First-principles data

formula  symmetry  case  functional  remark  result
InGaZnO4 (amorphous, 6.9 surface OH per nm²)  -  F atom (bonded to C; one of 6 alike) of intact adsorbed hexafluoroacetylacetone (enol), areal coverage of 0.86 per square nanometer  r2SCAN on r2SCAN+rVV10 geometries  one small patch, and a learned potential made the glass; the surface is metastable, as it has a lower form; at best metastable, as a reacted form is lower; a bond of the surface opens  ground-state QTAIM charge of F -0.67 e; q_Bader(F) with the core hole (hole charge included) 0.07 e; screening electrons gained by the adsorbate with the core hole (Bader count, which overstates charge transfer) 0.17; spread of the F 1s initial-state shifts across like atoms (highest minus lowest) 0.31 eV
As_Se in free-standing monolayer 2H-WSe2  -  -  DFT-HSE06  depends on the cell's size; a lower bound, as the guest's own compounds aren't counted; not checked against measurements  E^f[D^0] at the W-rich limit, with solid As as the As reservoir 0.87 eV; E^f[D^0] at the Se-rich limit, with solid As as the As reservoir 1.84 eV
decomposition of surface-bound Ti(CH2)(CH3) to surface-bound Ti(CH3) and CH2 on silicon-terminated C54-TiSi2(111)  -  -  rev-vdW-DF2  -  Ti-C separation at the saddle point for the dissociating bond 2.92 Å; ν‡ (magnitude of the imaginary frequency, fixed slab) 97 cm-1; net charge on the adsorbate at the saddle point (Bader partitioning) -0.16 e; ZPE correction to the forward barrier -0.03 eV
pair of neutral Cr and Tl atoms in vacuum  -  most stable electronic state found within the spin-unrestricted approach  scalar-relativistic PBE0  unlike r2SCAN's  net unpaired electron count at an internuclear distance of 1.2 Å 3
gaseous tris(methylcyclopentadienyl)scandium (Sc(MeCp)3)  -  C atom (bonded to H, 2 C and Sc; C-C 1.41 to 1.42 Å, C-Sc 2.50 Å; one of 6 alike), in the isolated-molecule limit  r2SCAN ΔSCF on r2SCAN+rVV10 geometries  its lab check passed, but lacked some of these elements  EB(C 1s) (E_vac = 0, calibrated to one experimental line) 289.36 eV; C 1s binding energy shift relative to C bonded to 4 H in gas-phase CH4 -1.48 eV; initial-state component of the C 1s binding energy shift with respect to C coordinated by 4 H atoms in gaseous CH4 0.37 eV; screening contribution to the C 1s binding energy shift with respect to C bound to 4 H atoms in gaseous CH4 -1.85 eV
gaseous Al(O)H  -  name: hydridooxoaluminium  ωB97X-D3(BJ)  -  Al–O distance 1.592 Å; Al–H distance 1.563 Å; θ(H–Al–O) 180 °
gaseous MoHBr3  -  -  PBE0-D3(BJ)  -  coordination bond length Mo-H, central atom to ligand 1.649 Å; coordination bond length Mo-Br, central atom to ligand 2.367 Å; IAO net atomic charge on the central molybdenum atom 0.87 e; QTAIM atomic charge q(Mo) at the central atom 1.52 e
gas-phase reaction [Sr(OEt)2]2 → 2 Sr(OEt)2  -  -  CCSD(T)//PBE0-D3(BJ)  not checked against measurements  dissociation enthalpy (T = 298 K) 264.2 kJ/mol
layer of (100)-oriented o-Hf0.5Zr0.5O2 with an amorphous Al2O3 underlayer  -  O atom (bonded to 2 Al at 1.75 to 1.84 Å and 1 Hf at 2.28 Å; 0.8 Å into the amorphous Al2O3 from the interface) in a stack  PBEsol ΔSCF on HSE06 geometries  atoms' shifts narrowly missed their lab check; one small model of the interface; the alloy is an ordered stand-in; includes this model's interface dipole  O 1s core-level shift (CLS) from the average BE inside the orthorhombic Hf0.5Zr0.5O2 layer 0.45 eV; initial-state part of the O 1s shift (relative to the mean line inside the orthorhombic Hf0.5Zr0.5O2) -0.24 eV; final-state (screening) part of the O 1s shift (relative to the mean line inside the orthorhombic Hf0.5Zr0.5O2) 0.69 eV
the gas-phase dissociative ionization e⁻ + Fe(C2Me2)(CO)3 → Fe(CO)3⁺ + MeC≡CMe + 2 e⁻  -  C2Me2: 2-butyne  ωB97M-V//ωB97X-D3(BJ)  not checked against measurements; far from the other functionals  0 K thermochemical threshold energy 8.25 eV
α-quartz SiO2(0001) after exchange of 7.0 O/nm² for Cl at a Cl:O ratio of 2:1, starting from the bare siloxane termination  -  surface unit cell of 1.44 nm²  r2SCAN+rVV10  a rebuilt layer, which a real surface needn't reach  change in the vacuum level from the unmodified surface, with potentials aligned deep in the slab 0.20 eV
bare monoclinic HfO2(-111)  -  C atom (bonded to 3 H and C; one of 2 alike) of intact adsorbed acetylacetone (enol), coverage 0.76 per nm²  HSE06 ΔSCF on r2SCAN+rVV10 geometries  its lab check passed, but had no case like this; at best metastable, as a reacted form is lower  BE(C 1s) relative to E_vac of the surface prior to adsorption (single-line experimental calibration) 290.04 eV
pristine (-111) facet of m-ZrO2  -  recoil ejection of O from the surface, single trajectory, O bonded to 3 Zr atoms of the slab and 0.45 Å lower than the highest atom, given 10.53 eV of kinetic energy along the outward normal, 1.33 nm² supercell, T = 0 K  r2SCAN molecular dynamics  -  normal component of the O kinetic energy after 4.86 fs 9.39 eV; normal component of the O kinetic energy after 10.25 fs 6.78 eV; normal component of the O kinetic energy after 15.64 fs 4.45 eV; normal component of the O kinetic energy after 23.83 fs 2.81 eV; normal component of the O kinetic energy after 33.71 fs 2.02 eV; normal component of the O kinetic energy after 43.21 fs 1.54 eV
reaction Ir(MeCp)(chd)* → Ir(cyclo[CH2CHCHCHCHCH])(MeCp)* + H* on Ir(111) precovered with 3.7 NH per nm²  -  1.61 nm² cell, chd: 1,3-cyclohexadiene  rev-vdW-DF2  this method missed its lab check on clean surfaces' barriers; the barrier may be too high, as the path starts above the reactants' lowest state; the layer rearranges into a higher form than its reference, and a lower one may exist; the search may have missed a lower arrangement of the layer  activation energy from the adsorbed reactant 1.31 eV; TS energy vs. gas-phase reactant 0.37 eV
interstitial O in amorphous In-Ga-Zn oxide (In:Ga:Zn = 3:1:1)  -  charge 0, as a peroxide ion, with O bonded to In at 2.16 Å, In at 2.26 Å, In at 2.42 Å, and O bonded to In at 2.23 Å, In at 2.30 Å, In at 2.35 Å  DFT-r2SCAN  a learned potential made the glass  d_O–O 1.499 Å; highest harmonic LVM wavenumber of the defect in a rigid host 875 cm-1; ⟨q_Bader⟩ of those O atoms -0.72 e
gas-phase dissociative ionization e⁻ + Cu(hfac)(vtms) → Cu(hfac) + SiMe3(vinyl)⁺ + 2 e⁻  -  hfac: hexafluoroacetylacetonato, vtms: vinyltrimethylsilane  r2SCAN-D4//ωB97X-D3(BJ)  not checked against measurements  0 K thermochemical threshold energy 11.03 eV
HF-induced splitting of ZrF3-OZr(OH)3 (ZrO2 model cluster) at its Zr–O bond with H3O⁺ as co-reactant under aqueous conditions  -  3 further explicit waters, etchant at 1 mol/L, its parts already together, a second alternative to the lowest path found, a path on which the metal first binds the new group  ωB97M-V/SMD//B3LYP-D4  this method missed its lab check; the metal has fewer neighbors than in many solids, so may react far more easily than its film; the metal may hold too few waters; ωB97M-V's barriers on metals are below measured ones; forms with a further bridge, which can be much lower, were left out  ΔG‡(25 °C, largest rise from reactants or any earlier minimum) 65.3 kJ/mol
Hf_W in free-standing monolayer 2H-WS2  -  -  DFT-HSE06  such sites, shapes and spins missed their lab check  atomic charge of Hf by Bader partitioning, total charge -1 1.96 e; net spin magnetic moment (q = -2) 0.0 μ_B; Hf–S bond length to the nearest neighbor (q = -2) 2.49 Å; atomic charge of Hf by Bader partitioning, total charge -2 1.95 e
diamond cubic silicon  Fd-3m, cubic  interstitial Ta (Ta(i)), charge 0, spin 1/2, about C3v symmetry, nucleus: Si with 4 Si at 2.34 to 2.35 Å, 4.53 Å from the atom with the most spin, mean of 3 alike  DD-PBE0 on HSE06 geometries  sensitive to the k-mesh  spin density integrated over the atom's Voronoi cell 0.006 electrons
gas-phase reaction PH2(OiPr) → PH + iPrOH  -  -  PBE0-D3(BJ)  -  magnitude of the imaginary frequency at the transition state 1459 cm-1; interatomic distance between phosphorus and hydrogen in the transition state, for the bond that breaks 1.622 Å; interatomic distance between phosphorus and oxygen in the transition state, for the bond that breaks 1.888 Å; dTS(O-H), forming bond 1.179 Å
In:HfO2 in the non-polar Pbcn phase, with In on 18.8% of cation sites and compensating V_O on 4.69% of O sites  -  zero pressure, one Hf26In6O61 SQS  HSE06 on r2SCAN+rVV10 geometries  not checked against measurements  ΔE_HOMO relative to the polar Pca2_1 phase, aligned at the anions -0.30 eV; CBM relative to the polar Pca21 phase's CBM, anion-aligned -0.32 eV
alpha-aluminum oxide  -  As incorporated on the Al sublattice (As(Al)), spin-1/2 center with charge +1 and roughly C3 symmetry  r2SCAN on HSE06 geometries  this charge is never the stable one  net spin magnetization summed over all Al sites 0.01 electrons; net spin magnetization summed over all As sites 0.29 electrons; net spin magnetization summed over all O sites 0.70 electrons
CH2CCHCCH on Al-terminated θ-CuAl2(001)  -  -  RPBE//rev-vdW-DF2  the same calculation in rev-vdW-DF2 missed its lab check on binding energies  G_ads (harmonic), 10 Pa, 200 °C -0.86 eV; G_ads (harmonic), 10 Pa, 300 °C -0.54 eV; G_ads (harmonic), 10 Pa, 400 °C -0.21 eV
fcc rhodium metal  -  lattice vacancy (Va(Rh))  DFT-PBEsol  this method missed its lab check  relaxation volume -4.8 Å^3; slope of the defect formation energy versus biaxial strain in the (111) plane (tensile positive) 130 meV/%; formation energy change per unit tensile strain under [100] uniaxial stress 34 meV/%